DFT results

Formula; Space group; System; Theory; Result
Ti2NbSn intermetallic; Cmcm; -; DFT-PBEsol; volume per atom 17 Å3/atom
MgCd2HgTe4 (magnesium cadmium mercury telluride); P-42m; under 4 GPa pressure; DFT-PBEsol; theoretical minimum direct band gap 0.850 eV